Tl2GeF6 in R3 by r2SCAN -> ρ_calc 5.64 g/cc, E_compound − E_competing phases 50 meV per atom, energy of cohesion 3.89 eV per atom
hexagonal MgMoB4 in P6/mmm, #191 by r2SCAN -> ρ_calc 5.00 g/cc, energy of cohesion 5.66 eV per atom, density of states at the Fermi energy 0.161 per eV per atom
AlAsO4 in I41md by r2SCAN -> ρ_calc 5.12 g/cc, E_compound − E_competing phases 22 meV per atom, energy of cohesion 5.12 eV per atom [measured: AlAsO4 (P3121): density 3.25 g/cm³]
tetragonal CaAu2Si2 in I4/mmm, #139 by r2SCAN -> ρ_calc 8.63 g/cc, E_compound − E_competing phases -4 meV per atom, energy of cohesion 4.16 eV per atom, density of states at the Fermi energy 0.26 per eV per atom
monoclinic Ca2P2Se6 in P21/c, #14 by r2SCAN+rVV10 -> ρ_calc 4.14 g/cc, E_compound − E_competing phases -94 meV per atom, energy of cohesion 3.84 eV per atom
tetragonal ScTiN2 in P4/mmm, #123 by r2SCAN -> ρ_calc 4.85 g/cc, E_compound − E_competing phases 37 meV per atom, energy of cohesion 6.60 eV per atom, density of states at the Fermi energy 0.28 per eV per atom
tetragonal PbAu2(CN)4 in I4/mmm, #139 by r2SCAN+rVV10 -> ρ_calc 6.18 g/cc, E_compound − E_competing phases 363 meV per atom, energy of cohesion 5.19 eV per atom
tetragonal Tl3BaInI6 in I4mm, #107 by r2SCAN+rVV10 -> ρ_calc 6.19 g/cc, E_compound − E_competing phases 36 meV per atom, energy of cohesion 2.90 eV per atom
monoclinic AsPO4 in Cc, #9 by r2SCAN -> ρ_calc 3.59 g/cc, E_compound − E_competing phases 22 meV per atom, energy of cohesion 4.79 eV per atom
trigonal SrWP2 in P31m, #157 by r2SCAN+rVV10 -> ρ_calc 6.74 g/cc, energy of cohesion 4.93 eV per atom
monoclinic TiMoBeGe in P21/m, #11 by r2SCAN -> ρ_calc 6.87 g/cc, energy of cohesion 4.89 eV per atom, density of states at the Fermi energy 0.286 per eV per atom
rhombohedral mercuric bromide in R-3m, #166 by r2SCAN -> ρ_calc 5.90 g/cc, E_compound − E_competing phases 28 meV per atom, energy of cohesion 1.58 eV per atom [measured: HgBr2 (Cmc21): density 6.11 g/cm³ (298 K), cohesive energy 1.57 eV per atom (heats of formation)]
rhombohedral CsAcSe2 in R-3m, #166 by r2SCAN+rVV10 -> ρ_calc 5.63 g/cc, E_compound − E_competing phases -100 meV per atom, energy of cohesion 4.61 eV per atom
orthorhombic Ca2Pd2Ge in Fdd2, #43 by r2SCAN -> ρ_calc 5.67 g/cc, E_compound − E_competing phases -17 meV per atom, energy of cohesion 4.07 eV per atom, density of states at the Fermi energy 0.23 per eV per atom
trigonal beryllium in P-3m1, #164 by r2SCAN -> ρ_calc 1.90 g/cc, E_compound − E_competing phases 46 meV per atom, energy of cohesion 3.75 eV per atom, density of states at the Fermi energy 0.04 per eV per atom [measured: Be (30-layer polytype, P63/mmc): density 1.85 g/cm³ (polycrystal, grade O-30H); Be (P63/mmc): cohesive energy 75 kcal/mol (298 K)]
Ba3Ge5 in Cmcm by r2SCAN -> ρ_calc 5.51 g/cc, E_compound − E_competing phases 13 meV per atom, energy of cohesion 3.83 eV per atom, density of states at the Fermi energy 0.44 per eV per atom
rhombohedral CeThC2 in R-3m, #166 by r2SCAN -> ρ_calc 8.93 g/cc, E_compound − E_competing phases 73 meV per atom, energy of cohesion 6.58 eV per atom, density of states at the Fermi energy 0.53 per eV per atom
tetragonal LaRu2AlGe in I4mm, #107 by r2SCAN -> ρ_calc 7.75 g/cc, energy of cohesion 5.44 eV per atom, density of states at the Fermi energy 0.281 per eV per atom
orthorhombic BAsH4 in Amm2, #38 by r2SCAN+rVV10 -> ρ_calc 2.31 g/cc, E_compound − E_competing phases 14 meV per atom, energy of cohesion 3.15 eV per atom
anti-K2NiF4-type Ba4Sb2O by r2SCAN -> ρ_calc 5.26 g/cc, E_compound − E_competing phases -56 meV per atom, energy of cohesion 4.08 eV per atom
tetragonal Sc2TcAl in P4/mmm, #123 by PBEsol -> ρ_calc 5.03 g/cc, density of states at the Fermi energy 0.89 per eV per atom
Tl2BiBr5 in Pnma by r2SCAN+rVV10 -> ρ_calc 6.72 g/cc, E_compound − E_competing phases -19 meV per atom, energy of cohesion 2.76 eV per atom
monoclinic Cs2Se3S2 in Cm, #8 by r2SCAN+rVV10 -> ρ_calc 4.21 g/cc, E_compound − E_competing phases 34 meV per atom, energy of cohesion 2.99 eV per atom
SrHgSn in P63mc by r2SCAN -> ρ_calc 7.70 g/cc, E_compound − E_competing phases -33 meV per atom, energy of cohesion 2.48 eV per atom, density of states at the Fermi energy 0.08 per eV per atom
Tl6TeO12 in R-3 by r2SCAN -> ρ_calc 9.91 g/cc, E_compound − E_competing phases -26 meV per atom, energy of cohesion 3.46 eV per atom
TiIrGe in Pnma by r2SCAN -> ρ_calc 11.37 g/cc, E_compound − E_competing phases -79 meV per atom, energy of cohesion 6.01 eV per atom, density of states at the Fermi energy 0.77 per eV per atom
triclinic YMg3Al5Si3N12 in P1, #1 by r2SCAN -> ρ_calc 3.45 g/cc, E_compound − E_competing phases 41 meV per atom, energy of cohesion 5.60 eV per atom
tetragonal Li2(BH4)Cl in I41/a, #88 by rev-vdW-DF2 -> ρ_calc 1.40 g/cc, E_compound − E_competing phases 25 meV per atom
rhombohedral Hg2Pt3O8 in R-3m, #166 by r2SCAN -> ρ_calc 10.63 g/cc, E_compound − E_competing phases -3 meV per atom, energy of cohesion 3.70 eV per atom
ThCoH6 in R-3m by r2SCAN -> ρ_calc 7.35 g/cc, E_compound − E_competing phases 73 meV per atom, energy of cohesion 3.42 eV per atom, density of states at the Fermi energy 0.15 per eV per atom
InF in Pbcm by r2SCAN -> ρ_calc 5.58 g/cc, E_compound − E_competing phases 30 meV per atom, energy of cohesion 3.48 eV per atom
rhombohedral Li2Pd2Sn in R3m, #160 by r2SCAN -> ρ_calc 7.60 g/cc, E_compound − E_competing phases 54 meV per atom, energy of cohesion 3.45 eV per atom, density of states at the Fermi energy 0.30 per eV per atom